DFT results

HgZn2Te3 (space group C2), Ag substituting for Hg, 1 in 4 by r²SCAN → a-axis lattice constant 7.765 angstrom, lattice constant b 4.270 angstrom, c-axis length 9.957 angstrom, ⟨dNN⟩ (dopant site, 2-fold coordination) 2.720 angstrom, change in average atomic volume -2.136 %